Calculated properties

crystal	space group	system	method	result
Pu4As3P	Pm-3m	+0.5% biaxial strain in the (001) plane	optB86b-vdW+SOC	density of electronic states g(E) within roughly 0.2 eV on either side of the Fermi level 3.192 states/eV per atom; maximum spin magnetic moment on a single atom 4.467 μB; largest orbital moment magnitude on any atom 2.928 μB
Ge2 Ta2 Ti1	P4/mbm, no. 127	-	PET-MAD-S 1.6 (machine-learned potential)	average volume per atom 16.2 Å³ per atom
Ba1 La1 N1	P4/nmm, no. 129	-	r²SCAN	E<sub>f</sub> -0.91 eV per atom
Hg1 Se2 Sn1	Cm, no. 8	-	r2SCAN-L	density of electronic states g(E) within roughly 0.2 eV on either side of the Fermi level 0.228 states/eV per atom; average Fermi velocity 5.023 10⁵ m/s